CdI2 in P-3m1, atomically thin sheet, 2 layers / DFT (LDA) / electron affinity: 4.23 eV
Ga3AlN2P2 in R3m, (11-20) slab, 8.8 Å film / DFT-HSE06 (remark: doubtful: it includes the strain energy of another functional's geometry) / surface energy: 0.46 J/m2
GeI2 in R-3m, sheet, 1 layer / rVV10 / mean electron effective mass: 0.23 m_e
BaZrWN4 in P2_1/m / HSE12s / theoretical band gap: 2.89 eV
Ni2In3 in P-3m1 / DFT-PBEsol / density of states within about 0.4 eV of the Fermi level: 0.339 states/eV per atom
NaAgGa2Se4 in I-4 / MACE-MPA-0 (machine-learned potential) / volume: 26.7 Å³/atom
MoIr2 in I41/amd, (001) surface, 17.3 Å film / HLE17 / density of states within about 0.2 eV of the Fermi level: 0.858 states/eV per atom
ZnInAsTe in R3m, (11-20) slab, 4.3 Å film / DFT-HSE06 / mean distance to the nearest neighbour: 2.507 Å / distance between the film's outermost nuclei: 2.755 Å / shortest distance between two atoms: 2.430 Å
ordered GaSe0.5S0.5, neutral S_Ga (next to 1 Ga, 2 S and 1 Se) in a sheet, 32-atom cell, from the pure elements / r2SCAN+D3(BJ)-ATM (remark: doubtful: it includes the strain energy of another functional's geometry) / formation energy: 2.88 eV
NiAl2O4 in Fd-3m, As_Al, 25% As / PBEsol+DMFT / largest lasting moment of a d shell in the paramagnet: 1.916 μB / largest instantaneous moment of a d shell: 1.939 μB
TaRuCo in P6_3/mmc, (10-10) slab, 14.6 Å film / DFT-PBEsol / theoretical band gap: 0.00 eV
Pd2In3, slab model of the (100) surface, about 11 Å thick, with Tl for the outermost In / DFT-HSE06 / density of states within about 0.2 eV of the Fermi level: 0.286 states/eV per atom
ThPo2Br2 in C2/m / DFT-r2SCAN (remark: doubtful) / density of states within about 0.4 eV of the Fermi level: 0.172 states/eV per atom
Cu2SnTe3 in Cm, Ti_Sn, 1 in 5 / DFT-HSE06 / net spin moment of the cell: 0.008 μB / largest spin moment on one atom: 0.092 μB
Ca4Sn2N in I4_1/amd / DFT-HSE06 (remark: doubtful: it includes the strain energy of another functional's geometry) / formation energy: -0.73 eV/atom
Y2ZnAl3 in Fmmm, neutral V_Y (next to 8 Al, 2 Y and 4 Zn), 36-atom cell / DFT-r2SCAN / mean outward shift of the defect site's first shell of neighbours: -0.058 Å / largest shift of a host atom: 0.281 Å
trirutile WV2O6, Ag_W, 1 in 4 / DFT-HSE06 / density of states within about 0.4 eV of the Fermi level: 0.048 states/eV per atom / spin polarisation near the Fermi level: 98.19 % / net spin moment of the cell: 11 μB / largest spin moment on one atom: 1.626 μB
V in Pm-3n, (001) slab, 4.1 Å film / r2SCAN+D3(BJ)-ATM / surface energy: 3.23 J/m2; vs expt.: V (bcc, Im-3m): mean surface energy 2.5 J/m²
Nb6CoRh in Pm-3 / MACE-MPA-0 (machine-learned potential) / shear modulus (Hill average): 80.33 GPa / Young's modulus (Hill average): 212.3 GPa / highest zone-centre vibration of the computed cell: 267.4 cm⁻¹ / energy of mixing from Nb3Rh and Nb3Co in the Pm-3n structure: -7.009 meV/atom / Poisson's ratio (Hill average): 0.322 / longitudinal speed of sound in a polycrystal: 5.860 km/s
ordered Li2S0.5Se0.5 in P4/mmm, Cl_S, 1 in 4 / mBJ / theoretical widest gap near the Fermi level: 3.946 eV / theoretical gap between filled and empty levels: 0.000 eV
InGaAl2O6 in R-3, Sn_In, 1 in 4 / DFT-HSE06 / theoretical widest gap near the Fermi level: 4.305 eV / theoretical gap between filled and empty levels: 0.000 eV
ordered Sn0.5Ge0.25Si0.25 in Ama2 / DFT-PBEsol / density of states within about 0.4 eV of the Fermi level: 0.159 states/eV per atom
trirutile ZnTa2O6 / DFT-PBEsol / bulk modulus: 200 GPa
Hf2MoGe2 in P4/mbm / DFT-r2SCAN / density of states within about 0.4 eV of the Fermi level: 0.301 states/eV per atom
K2SrCd2O4 in C2/m, (010) slab, 3.7 Å film / HISS / ionization energy: 4.36 eV
PtS2 in Fd-3m, neutral S_Pt, 24-atom cell, S-rich / TPSS (remark: doubtful: it includes the strain energy of another functional's geometry) / formation energy: 1.76 eV
IrCo in R3m, Ru_Co (site 4 of 4), 25% Ru / MGGAC (remark: not the ground state) / density of states within about 0.4 eV of the Fermi level: 0.951 states/eV per atom / spin polarisation near the Fermi level: -19.37 % / net spin moment of the cell: 6.03 μB / largest spin moment on one atom: 2.036 μB
PbZn2CdSSe3 in Pmm2 / BLYP (remark: doubtful: the cell and its end members may not have kept one structure) / energy of mixing from PbCd3SSe3 and PbZn3SSe3 in the Pmm2 structure: 8.427 meV/atom
RuSn2 in I4/mcm / SOGGA11 / density of states within about 0.4 eV of the Fermi level: 0.645 states/eV per atom
Co2PtNi2, (001) film, about 8 Å thick ({110} on the underlying tetragonal axes), with Pd for the outermost Co / HISS / net magnetic moment: 1.00 μB/atom
YCoRuGe2 in I-4m2, (100) slab, 8.1 Å film / rev-vdW-DF2 / work function: 4.59 eV
Co3Pt4Ni in I4/mmm, (100) slab, 5.7 Å film / DFT-PBEsol / net magnetic moment: 1.07 μB/atom